Rh(EtCp)(CO)2 adsorbed on Rh(111) / rev-vdW-DF2 / d_min(Rh_ads-Rh_surf): 2.64 Å / nearest-neighbour C_ads–Rh_surf distance: 1.93 Å / longest C-C bond length in the adsorbate: 1.53 Å / longest Rh–C bond in the adsorbed species: 2.31 Å / C–O bond length in the adsorbate: 1.18 Å